Simulation summary

compound	space group	case	theory	remark	result
PdAgGa2	P4/mmm	on the lattice of PdCuGa2	WC	-	density of states within about 0.2 eV of the Fermi energy 0.276 states/eV per atom; average band velocity magnitude at EF 9.238 10⁵ m/s
NaNCO	Pm	-	rev-vdW-DF2	-	E_f -0.3 eV per atom
ordered BaZr0.5Ti0.5N2	P4mm	-	r²SCAN	-	hole effective mass mh* harmonically averaged over directions 0.565 m_e
Na4MgSi2Se6	C2	-2% [100] uniaxial strain	MS1	-	me* 0.77 m_e
CF2OS	P21/c	-	HSE06+D3(BJ)	doubtful	hole effective mass mh* harmonically averaged over directions 3.921 m_e
ordered BCl1.5I1.5	P-6	at a pressure of 1.5 GPa	HSE06+D3	-	a-axis lattice constant 6.663 angstrom; c 6.492 angstrom; crystal density 3.384 g/cc; average nearest-neighbor distance ⟨dNN⟩ 1.915 angstrom; d_min(Cl–first shell) 1.733 angstrom; first-shell Cl bond distance (max.) 1.733 angstrom
L10 MnNi	P4/mmm	-	AM05	-	density of states within about 0.4 eV of the Fermi energy 1.011 states/eV per atom; highest spin moment of any atom 2.981 μ_B
MgCoIrSn	F-43m	-	r²SCAN	-	density of states within about 0.2 eV of the Fermi energy 0.446 states/eV per atom; average band velocity magnitude at EF 5.911 10⁵ m/s; spin polarisation near the Fermi level -3.25 %; polycrystalline shear modulus in the Voigt-Reuss-Hill approximation 60.47 GPa; Hill-averaged Young's modulus 158.5 GPa; elastic constant C11 179.9 GPa
Cu3In2Ge	Amm2	-	PET-OMAD-S (machine-learned potential)	-	lowest optical phonon frequency at Γ (imaginary shown as negative) -50.19 cm⁻¹
Sc4Co2NiZn	R-3m	-	SevenNet-l3i5 (machine-learned potential)	-	elastic constant C44 36.17 GPa; Voigt-Reuss-Hill Poisson ratio ν_VRH 0.368; longitudinal wave speed cL in a polycrystal 5.119 km/s; polycrystalline transverse sound velocity 2.338 km/s; elastic Debye temperature θD 309.4 K
Mg5NiIn	P4/mmm	+0.75% equibiaxial strain in (001)	GGA-PBEsol	-	density of states within about 0.2 eV of the Fermi energy 0.398 states/eV per atom; average in-plane normal stress (+ tensile, − compressive) 0.433 GPa
Zr6AlGaP	P-6	-	HSE	-	theoretical VBM–CBM gap 0.0 eV
Ca2Li2STeF2	P4mm	-	rev-vdW-DF2	-	E_f -2.5 eV per atom
Y5O7	C2/m	-	r²SCAN	-	V/N 14 Å³/atom
C10H4Cl2N2S	P-1	at a pressure of 1.5 GPa	r²SCAN	doubtful	hole effective mass mh* harmonically averaged over directions 1.428 m_e
ZrAgSn	P-62m	-	GGA-PBEsol	-	lowest optical phonon frequency at Γ (imaginary shown as negative) -50.00 cm⁻¹
ZnAsP	C2	using the HgAsP cell parameters	GGA-PBEsol	doubtful	density of states within about 0.2 eV of the Fermi energy 0.328 states/eV per atom
Sc2NiGaO6	R3	-	optB88-vdW	-	density of states within about 0.2 eV of the Fermi energy 0.331 states/eV per atom; spin polarisation near the Fermi level 100 %; highest spin moment of any atom 0.750 μ_B
In6GaAs6Sb	R3m	+3.6% biaxial strain in the (0001) plane, other dimensions held	GGA-PBEsol	-	theoretical VBM–CBM gap 0.0 eV
Mg2In3	R-3m	-4.5% (11-20) biaxial strain, out-of-plane dimension fixed	GGA-PBEsol	-	density of states within about 0.2 eV of the Fermi energy 0.334 states/eV per atom; ΔE vs. the undeformed cell 38.01 meV per atom; average in-plane normal stress (+ tensile, − compressive) -6.376 GPa
Cs2SnPbSe6	P1	-1% biaxial strain in the (001) plane	HSE	doubtful: it relaxed to a cell whose proportions differ from the given one's by over 8%	theoretical minimum direct energy gap 1.464 eV; hole effective mass mh* harmonically averaged over directions 1.159 m_e; ΔE vs. the undeformed cell 0.541 meV per atom; average in-plane normal stress (+ tensile, − compressive) -0.209 GPa
C7H5Br2NO2	P-1	-	DD-r2SCANH	-	theoretical minimum direct energy gap 5.102 eV
ordered Mg0.4Hg0.2Zn0.4Te	R3m	-	AK13	-	theoretical minimum direct energy gap 1.358 eV
Hf4AlC3	P63/mmc	-	PET-OMAD-S (machine-learned potential)	-	B0 160 GPa